1. 4-layer stack of BN in Ab Ba Ab Ba stacking, sites lettered from the bottom, anions in capitals: HSE06 on r2SCAN+rVV10 geometries (remark: not checked against measurements) proportion of the conduction-band-edge state localised in layer 1 from the bottom 12 %, proportion of the conduction-band-edge state localised in layer 2 from the bottom 38 %, proportion of the conduction-band-edge state localised in layer 3 from the bottom 38 %, proportion of the conduction-band-edge state localised in layer 4 from the bottom 12 %
2. a 4-layer stack of WS2 in AbA BcB CbC BaB stacking, sites lettered from the bottom, anions in capitals: HSE06 on r2SCAN+rVV10 geometries (remark: not checked against measurements) proportion of the conduction-band-edge state localised in layer 1 from the bottom 100 %, proportion of the conduction-band-edge state localised in layer 2 from the bottom 0.00 %, proportion of the conduction-band-edge state localised in layer 3 from the bottom 0.00 %, proportion of the conduction-band-edge state localised in layer 4 from the bottom 0.00 %